formula, theory, remark, "distance from F to the nearest Mo atom, charge state q = -1 [Å]", net Bader charge of F in the -1 charge state [e]
F_S in free-standing monolayer 2H-MoS2 under 2% biaxial compressive strain, DFT-HSE06, "such sites, shapes and spins missed their lab check", 2.15, -0.74